Computed values

Compound	Symmetry	Functional	Volume [Å³ per atom]
FeRuIrAl	#99	r²SCAN	13.3
Fe₃Pt₂	#123	r²SCAN	13.5
LaAgMgSe₃	#12	r2SCAN+rVV10	23.9
Bi₂Ni₂S₅	#12	r2SCAN+rVV10	19.7